First-principles data

Task: estimate the PBEsol on r2SCAN geometries result for a recoiling N atom in gallium nitride in P6_3mc, #186 (wurtzite-type, 192-atom supercell at 0 K, one trajectory with recoil energy 17.2 eV, recoil atom 4-fold coordinated by Ga, moving away from one bonding partner ~3° off their bond axis, 68° from head-on with a bonding partner, polar angle 107° from c, N atom 4.3 Å along the launch line and 1.4 Å off it) (remark: not checked against measurements).
Answer: trajectory maximum of E_pot − E_pot(perfect crystal) 12.95 eV